{"compound": "tetragonal zirconium tungsten selenide ZrWSe5", "space_group": "No. 107", "method": "PET-OMat-S (machine-learned potential)", "energy of formation [eV/atom]": -0.3}
{"compound": "monoclinic beryllium cadmium mercury telluride BeCd2HgTe4", "space_group": "No. 6", "method": "GGA-PBEsol", "remark": "doubtful: it includes the strain energy of another functional's geometry", "energy of formation [eV/atom]": -0.3}
{"compound": "Cd3ZnS4", "space_group": "Cm", "method": "DFT-LDA", "energy of formation [eV/atom]": -0.7}
{"compound": "NbHfGa6", "space_group": "C2/m", "method": "PET-MAD-S 1.6 (machine-learned potential)", "energy of formation [eV/atom]": -0.4}